formula	symmetry	system	theory	remark	specific surface energy [J/m2]
Mo₅C₂ (001) surface	C2/c	-	r2SCAN	-	2.65
AgPd₃ (116) surface	I4/mmm	-	r2SCAN	-	1.50
Cu16Zn7BeGe8S32	P-42m	(111) surface	r2SCAN	may be polar	0.58
Ga₃Ti₅ (101) surface	I4/mcm	-	r2SCAN	-	1.91
HfSe₂I₂ (112̄) surface	C2/m	-	r2SCAN	-	0.08
AlNaSe₂ (100) surface	I4/mcm	-	r2SCAN	-	0.19
Ir₅NiSc₂B₂ (311) surface	P4/mbm	no spin	r2SCAN	-	2.28
Ba15PbCu32O32	I-4m2	(100) surface	r2SCAN	-	0.68